{"formula": "Al1 Ga3 N1 P3", "sg": "Pmm2, no. 25", "xc": "GGA-PBEsol", "enthalpy of formation [eV/atom]": -0.34}